{"formula": "CH₃C adsorbed on the Rh(111) surface", "xc": "rev-vdW-DF2", "shortest bond from adsorbate C to surface Rh [Å]": 1.98, "C-C bond length within the adsorbate [Å]": 1.49, "C-H bond length within the adsorbate [Å]": 1.10}
{"formula": "amorphous ternary oxide containing indium and zinc in a mole ratio of 1 to 1", "case": "Zn atom (bonded to 4 O; 2.01 Å from the defect) at an O vacancy (charge +2; the missing O was bonded to 1 In and 3 Zn; nearest metals Zn at 2.0 Å, Zn at 2.2 Å, Zn at 2.5 Å, In at 2.6 Å and Zn at 3.4 Å)", "xc": "r²SCAN", "remark": "not checked against measurements; a learned potential made the glass; without the cell's charged background, about 0.2 eV higher per unit of positive charge; with the core hole its sign may differ", "initial-state Zn 1s binding-energy shift (relative to its element's mean in the defect-free film) [eV]": 0.35, "initial-state Zn 1s binding-energy shift (relative to the same atom without the defect) [eV]": 0.09}
{"formula": "aqueous conversion of [Ni(NO3)(OH)(H2O)4] (octahedral, triplet, ligand bound by 1 O) to [Ni(NO3)(OH)(H2O)3] (square pyramidal, triplet, ligand bound by 1 O)", "case": "balanced by liquid water; ligand, in any protonation state: nitrate", "xc": "ωB97M-V/SMD//B3LYP-D4 with no outer waters", "remark": "not checked against measurements", "standard Gibbs energy change at 25 °C [kJ/mol]": 12.9}
{"formula": "alpha-Al₂O₃", "sg": "R3̄c", "case": "point defect Oᵢ, global-minimum configuration found for each charge state", "xc": "HSE06", "remark": "the supercell may bias an open shell's anisotropy; it may have changed its form; not checked against measurements", "transition level above the valence band top at -2% biaxial strain in the (001) plane (+1/0) [eV]": 0.983}
{"formula": "InGaZnO₄ (amorphous)", "case": "Zn atom (bonded to 4 O; 2.90 Å from the defect) at an O vacancy (charge +2; the missing O was bonded to 1 In and 2 Ga; nearest metals Ga at 1.9 Å, Ga at 2.2 Å, In at 2.3 Å, Zn at 2.8 Å and Zn at 2.9 Å)", "xc": "HSE06 on r2SCAN geometries", "remark": "such values missed their lab check; a learned potential made the glass", "quadrupole coupling C_Q of ⁶⁷Zn [MHz]": -19.6}
{"formula": "Nb-doped 2H-WSe₂ (P63/mmc) with 4.17% of W sites substituted (6.7×10²⁰ cm⁻³)", "case": "layered bulk crystal, periodic neutral dopants, pristine r2SCAN+rVV10 cell, no SOC", "xc": "HSE06 on r2SCAN+rVV10 geometries", "remark": "not checked against measurements", "band velocity relative to the undoped band's (corrected for the array's band folding, at the Fermi surface)": 1, "spectral weight kept by the unfolded band (at the Fermi surface) [%]": 87, "share of the band on Nb (at the Fermi surface) [%]": 6.5, "share of the band on the replaced atom before doping (at the Fermi surface) [%]": 3.1}
{"formula": "Ir_i in amorphous HfO₂", "case": "defect charge +1, EF at mid-gap, mean over cells (lowest-energy site in each)", "xc": "r²SCAN", "remark": "not checked against measurements; a learned potential made the glass; the glass settled further in some cells", "solution energy (against bulk Ir) [eV]": 2.74, "solution energy (against a free Ir atom) [eV]": -4.37}
{"formula": "amorphous HfO2 with 6.7 OH per nm²", "case": "reaction O-HfCl3* + H2O → O-HfCl2(OH)* + HCl (co-reactant's ligand exchange; following O-H* + HfCl4 → O-HfCl3* + HCl; the grafted Hf is bonded to one O and one OH of the surface), 1.19 nm² cell", "xc": "ωB97M-V//r2SCAN+rVV10", "remark": "r2SCAN+rVV10 missed its lab check on barriers; one patch of a glass that a learned potential made; the barrier may be largely the molecule's release from another site", "activation barrier (from the adsorbed state) [eV]": 1.06, "transition-state energy (relative to the separated reactants) [eV]": 0.12, "reverse barrier (from an intermediate) [eV]": 0.17, "overall barrier (largest rise from any state to a later one, desorption included) [eV]": 1.34}
{"formula": "cubic Ni₂NbSn", "sg": "Fm3̄m", "case": "r2SCAN-relaxed structure", "xc": "r2SCAN with spin–orbit coupling", "remark": "the lattice has imaginary phonons at 295 K in one or more functionals", "product ρλ of resistivity and mean free path (constant mean free path) [×10⁻¹⁶ Ω m²]": 11.9}
{"formula": "Pca2₁ ZrO₂ with In on 3.12% and Ta on 3.12% of the cation sites", "case": "zero pressure, single Zr₃₀InTaO₆₄ SQS realization, uniform (no nucleation or domain walls) switching via Pbcm with through-plane O displacement past the cations", "xc": "r2SCAN+rVV10", "volume per cation site (at the transition state) [Å³]": 33.00, "theoretical band gap (at the transition state) [eV]": 4.28}
{"formula": "low-cristobalite SiO₂(101) with 4.9 single silanol groups per square nanometre", "case": "reaction O-H* + O-Hf(NEtMe)3* → (O)2Hf(NEtMe)2* + HNEtMe (later ligand exchange; following O-H* + Hf(NEtMe)4 → O-Hf(NEtMe)3* + HNEtMe; the grafted Hf is bonded to one O and one OH of the surface), surface supercell of 1.63 nm²", "xc": "r2SCAN+rVV10", "remark": "this method missed its lab check on barriers", "activation barrier (from an intermediate) [eV]": 0.03, "reverse barrier (from the adsorbed products) [eV]": 0.38, "overall barrier (largest rise from any state to a later one, desorption included) [eV]": 0.34}
{"formula": "CH₃C(CH)CH₂ on Al/Ir-terminated IrAl(110)", "xc": "rev-vdW-DF2", "remark": "this method missed its lab check", "formation energy (against CH4(g) and H2(g)) [eV]": 3.18}